Simulation summary

When rhombohedral Sc2AlGaO6 in #146 is calculated with DFT-PBE (remark: doubtful: it includes the strain energy of another functional's geometry), the energy of mixing from ScAlO3 and ScGaO3 in the R32 structure is -2.708 meV/atom.